Simulation summary

Within PET-OMAD-S+D3(BJ) (machine-learned potential), an I_Se center (2-fold site) in orthorhombic Sb2Se3 (space group Pnma) (sublattice concentration 1/24) is found to have a substitution energy of -0.24 eV.
A Ce_La center in L12 LaSn3 (space group Pm-3m) (sublattice concentration 1/8) was studied in SevenNet-l3i5 (machine-learned potential), where its substitution energy equals 0.21 eV.
orthorhombic HfSnO4(010) (space group Cmmm) (6.8 Å slab) was studied in DFT (PBEsol), where its electron affinity χ equals 4.93 eV.
orthorhombic BaSi(001) (space group Cmcm) (6.1 Å slab) was studied in PBE+D3(BJ) (remark: doubtful: it includes the strain energy of another functional's geometry), where its γ_surf equals 0.76 J/m2.
Within DFT (PBEsol), a (0001) film of Sb (approx. thickness 7 Å, Sn instead of the outermost Sb) is found to have a density of states N(E) averaged over approximately EF ± 0.2 eV of 0.747 states/eV per atom.
orthorhombic SnSi2Ge3(010) (space group Imm2) (H-passivated thin film, t = 6.1 Å) was studied in r2SCAN meta-GGA, where its distance between the slab's top and bottom atomic planes, not counting H equals 4.222 Å and its minimum pair distance r_min (H atoms omitted) equals 2.377 Å.
Within AM05, orthorhombic NiBiP (space group Pca2_1) is found to have a theoretical band gap Eg of 0.00 eV.
Within DFT (PBE), an Y_Zr center in tetragonal HfZrO4 (space group P-4m2) (sublattice concentration 1/4) is found to have a theoretical largest eigenvalue gap in the neighborhood of the Fermi level of 4.415 eV and a theoretical occupied-unoccupied gap of 0.000 eV.
Ba substituting for K in K2CaC2O6 (space group R-3m) (1 in 8) was studied in DFT (PBEsol) (remark: doubtful: it includes the strain energy of another functional's geometry), where its substitution energy equals 0.85 eV.
Within revPBE, HfWN2 (space group P-6m2) is found to have a density of states N(E) averaged over approximately EF ± 0.2 eV of 0.163 states/eV per atom and a Fermi-surface average of vF of 2.637 10⁵ m/s.
monoclinic Ba2LaNbO6(010) (space group C2/m) (6.1 Å slab) was studied in WC, where its electron affinity χ equals 1.58 eV.
Within DFT (PBEsol), trigonal RuCo2 (space group P-3m1) (remark: not the ground state) is found to have a unit-cell parameter a of 2.553 Å, a c lattice constant of 6.102 Å, a ρ of 10.55 g/cc, a mean nearest-neighbor separation of 2.470 Å and a mean Co–neighbor distance (12 nearest neighbors) of 2.522 Å.
Within DFT (PBE), Al substituting for Si in VSiC2 (space group P3m1) (1 in 9) is found to have a unit-cell parameter a of 3.146 Å, a c lattice constant of 5.235 Å, an avg. dopant–NN distance (4 neighbors) of 2.016 Å and a ΔV/V (per-atom volumes) of 0.746 %.
LiFe6Si4 (space group R-3m) was studied in DFT (PBEsol), where its formation energy equals -0.41 eV atom⁻¹.
Within DFT (PBEsol), an As_C center (site 1 of 5) in trigonal SnSi4C5 (space group P3m1) (sublattice concentration 1/20) (remark: doubtful) is found to have a substitution energy of 2.14 eV.
hexagonal Zn2SSe(10-10) (space group P6_3mc) (16.8 Å slab) was studied in PET-OMat-S (machine-learned potential), where its γ_surf equals 0.40 J/m2.